Within r²SCAN+rVV10, a free-standing (001) film of 6 cation layers cut from monoclinic (P21/c) ZrO2 (at +3% biaxial strain, bare) (remark: not checked against measurements; the k-mesh can miss a band edge) is found to have a two-surface average ionization energy (IE) of 7.13 eV, a mean electron affinity of the two faces of 3.14 eV and a computed E_gap (counting any surface states) of 3.99 eV. Within B3LYP-D4/C-PCM, OH⁻-induced rupture of the Si–H bond of SiHF2-H in aqueous media (plus 3 explicit H2O, etchant conc. 1 M, proceeding associatively) (remark: this method missed its lab check; another path, with a much lower barrier, may be taken instead) is found to have a free-energy increase ΔG at 25 °C between the two states identified by ωB97M-V as setting the barrier of 90.8 kJ/mol. Within rev-vdW-DF2 with spin-orbit coupling, multilayer WS2 with 4 layers in AbA–BcB–CbC–BcB registry (registry given bottom first, anions in caps) (remark: not checked against measurements) is found to have a valence band maximum at the Γ point with respect to the top-surface vacuum level of -5.391 eV, a projected weight of the highest-energy valence band state on layer 1 from the bottom of 9 %, a projected weight of the highest-energy valence band state on layer 2 from the bottom of 40 %, a projected weight of the highest-energy valence band state on layer 3 from the bottom of 41 %, a projected weight of the highest-energy valence band state on layer 4 from the bottom of 10 % and an E_CBM at wave vector 0.53 × ΓK w.r.t. the vacuum above the top surface of -4.362 eV. alpha′-Ag3In (r2SCAN-optimized geometry) was studied in LAK, where its ballistic conductance per unit area across the (001) plane equals 0.789 ×10¹⁵ S/m², its ballistic conductance per unit area across the (110) plane equals 0.843 ×10¹⁵ S/m² and its ballistic conductance per unit area across the (111) plane equals 0.832 ×10¹⁵ S/m². Within transition-state theory on HSE06-D3(BJ)//r²SCAN+rVV10, the etch step Cl2(g) → Cl (on the site's neighbour Si) + Cl (on the site's own Si), with the surface's Si-Si (the named bond) parted (the first reaction of Cl2 near the Si-Si dimer bond of (*O)(*Si)(*SiCl)SiCl; O inserted in one of its back bonds) on Si(100)-(2×1):Cl with one Cl per dimer atom (cell area 1.18 nm²) (remark: r2SCAN+rVV10 missed its lab check on barriers; another bond may react more easily) is found to have a log10 of the reaction rate per free site in s⁻¹ from the gas phase at 1 Torr and 25 °C of -7.7, a log10 of the reaction rate per free site in s⁻¹ from the gas phase at 1 Torr and 250 °C of -3.3, a log10 of the reaction rate per free site in s⁻¹ from the gas phase at 1 Torr and 600 °C of -0.9, a log10 of the elementary-step rate constant in s⁻¹ from the adsorbed state at T = 25 °C of -1.1 and a log10 of the elementary-step rate constant in s⁻¹ from the adsorbed state at T = 250 °C of 4.4. An O atom (bonded to 3 In and 1 Zn; 3.32 Å from the defect) at an O vacancy holding one H (charge +1; as H on metal; the missing O was bonded to 1 Ga and 2 Zn; nearest metals Ga at 1.9 Å, Zn at 2.0 Å, Zn at 2.8 Å, Zn at 3.0 Å and Zn at 3.3 Å) in amorphous indium gallium zinc oxide with an atomic ratio of In:Ga:Zn = 2:1:1 was studied in LAK on r²SCAN geometries (remark: such values missed their lab check; a learned potential made the glass), where its ¹⁷O C_Q equals 3.99 MHz. Within r2SCAN, oxygen-deficient antipolar Pbca ZrO2 with cation fractions of 6.25% Ga and 6.25% Sc compensated by vacancies at 3.12% of the oxygen positions (unstressed, disorder represented by a single Zr28Ga2Sc2O62 quasirandom cell) (remark: not checked against measurements; the polar phase is strongly distorted) is found to have a total energy relative to the ferroelectric orthorhombic phase (Pca21) of 4.9 meV per formula unit. Within PBEsol, cubic ruthenium aluminide (Pm-3m, #221) (under uniaxial tension along [111], all other stress components relaxed) is found to have a tensile stress (true) at 1% extension of 3.20 GPa, a tensile stress (true) at 2.5% extension of 7.44 GPa, a tensile stress (true) at 5% extension of 13.2 GPa, a tensile stress (true) at 7.5% extension of 17.6 GPa, a tensile stress (true) at 10% extension of 20.7 GPa and a tensile stress (true) at 12.5% extension of 22.9 GPa. β-gallium oxide (C2/m, #12) (Ga lattice site with tetrahedral coordination) was studied in r2SCAN, where its gallium–oxygen distance for the 3 closest oxygen neighbors equals 1.84 Å, its Ga–O stretching force constant for the 3 nearest O neighbors equals 13.2 eV/Å², its 4th shortest Ga–O interatomic distance equals 1.87 Å and its spring constant along the line from gallium to the 4th closest oxygen atom equals 10.5 eV/Å². Within rev-vdW-DF2, an ordered monolayer of the thiol C11H24S (R-SH → RS* + ½ H2, R = undecyl) on unmodified molybdenum (110) (remark: this kind of calculation missed its lab check) is found to have a grafting density giving the lowest per-molecule energy (of 3.58, 4.09 and 4.77) of 3.58 molecules/nm². The reaction AlCH3(g) → AlCH3* (adsorption of a growth species) on bare GaN(000-1)-2×2 surface with Ga adatoms (1.05 nm² supercell) was studied in RPBE//r²SCAN+rVV10 (remark: not checked against measurements; a bond of the slab itself opens), where its adsorption energy E(surface + adsorbate) − E(surface) − E(free adsorbate) equals -4.52 eV. Within PBEsol on r²SCAN+rVV10 geometries, a polar o-phase (Pca21) Hf0.5Zr0.5O2 (011) film with 8 layers of metal ions and vacuum on both sides (polar axis along c, alternating Hf and Zr planes, 1 NH2⁻ adsorbed on the positive surface and 1 H⁺ on the negative surface per 37 Å² cell) (remark: not checked against measurements; rough, as the bare film leaves this phase) is found to have a ΔE per surface charge pair added by NH3 uptake, vs. the bare slab (negative if favorable) of -0.253 eV. Within rev-vdW-DF2, the SiHCl3* → SiHCl2* + Cl* step on the Ni-terminated δ-Ni2Si(100) slab (axes b < a < c) (remark: not checked against measurements) is found to have a reaction energy E_rxn, non-interacting separate adsorbates of -0.68 eV. Within optB88-vdW//rev-vdW-DF2, the cyclic surface species cyclo[CH2CH2CH2CH2CH2CH2CHCH] on the mixed aluminum/iridium-terminated IrAl(110) face (remark: the same calculation in rev-vdW-DF2 missed its lab check on binding energies) is found to have an adsorption free energy in the harmonic approximation at 200 °C and 10 Pa of -0.15 eV, an adsorption free energy in the harmonic approximation at 300 °C and 10 Pa of 0.14 eV and an adsorption free energy in the harmonic approximation at 400 °C and 10 Pa of 0.42 eV. Dissolved Co in Ta2N (P-31m) (rich limits set by the pure elements or spontaneous vacancies, ignoring other compounds) was studied in PBEsol on r²SCAN geometries (remark: the same calculation in r2SCAN missed its lab check; this route is in doubt), where its activation energy for Ta-vacancy-mediated diffusion at equilibrium under Ta-rich conditions, referenced to the most stable site equals 5.48 eV and its N-rich equilibrium activation enthalpy of diffusion via V_Ta, with its most stable site as the zero of energy equals 3.90 eV. Within scalar-relativistic PBE0, the ruthenium–antimony neutral-atom pair in isolation (pair energy minus the sum of the isolated-atom energies, lowest state found) (remark: not checked against measurements) is found to have an interatomic potential at 0.35 Å of 8654.2 eV, an interatomic potential at 0.4 Å of 5955.1 eV, an interatomic potential at 0.45 Å of 4289.4 eV, an interatomic potential at 0.5 Å of 3190.0 eV, an interatomic potential at 0.6 Å of 1824.9 eV and an interatomic potential at 0.7 Å of 1046.3 eV.